LDA gives CdZn3Se3Te [No. 160] an incompressibility of 62 GPa.

PBEsol gives IrAlS [No. 31] an incompressibility of 153 GPa.

PBEsol predicts that Ba2SrCaTe4 [No. 139] has an incompressibility of 35 GPa.

PBEsol predicts that CdZrCu4 [No. 216] has an incompressibility of 147 GPa.

PBEsol gives WVC2 [No. 157] an incompressibility of 300 GPa.

PBEsol predicts that Ba2TaNO3 [Cmcm] has an incompressibility of 120 GPa.

HSE06 predicts that Sc2TaAsO8 [No. 65] has an incompressibility of 209 GPa.

PBEsol gives CsK3H4O4 [P1] an incompressibility of 26 GPa.